r²SCAN run on SnRh2Mg4Ge in P-6m2, #187 finished: V/N = 18.3 Å^3/atom
r²SCAN run on PtSc5 in C2/m, #12 finished: V/N = 22.5 Å^3/atom
r²SCAN run on PtAg3Au4 in Immm finished: V/N = 17.3 Å^3/atom
r²SCAN run on ZnNi15Fe4 in P4/mmm, #123 finished: V/N = 10.9 Å^3/atom